Q: What does r2SCAN+U give for Ba3CoSb2O9 [P63/mmc]?
A: The phonon free energy Fph(50 K) is 55 meV per atom, the phonon free energy Fph(100 K) is 53 meV per atom, the phonon free energy Fph(200 K) is 39 meV per atom, the phonon free energy Fph(298 K) is 18 meV per atom, the phonon free energy Fph(600 K) is -87 meV per atom and the phonon free energy Fph(1000 K) is -282 meV per atom.

Task: estimate the r2SCAN+rVV10 result for orthorhombic TaAg3Te2Se2 [Cmm2].
Answer: energy above the convex hull 73 meV per atom, cohesive energy 3.86 eV per atom, density 6.25 g cm⁻³ and formation energy with SOC -0.322 eV per atom

Task: estimate the r2SCAN result for rhombohedral K2Ca2C3O9 [R3].
Answer: maximum e33 over all directions 0.45 C/m², highest longitudinal piezoelectric charge constant d 15.6 pC/N, max. shear d coefficient 31.3 pC/N, magnitude of the piezoelectric charge constant under hydrostatic pressure 0.6 pC/N, max. longitudinal piezo voltage constant g 184 mV m/N and max. thickness-mode k² 3.9 %

Task: estimate the r2SCAN+rVV10 result for tetradymite Bi2Te2S.
Answer: average vibrational frequency of the bismuth atoms 73 cm^-1, average vibrational frequency of the tellurium atoms 98 cm^-1 and average vibrational frequency of the sulfur atoms 164 cm^-1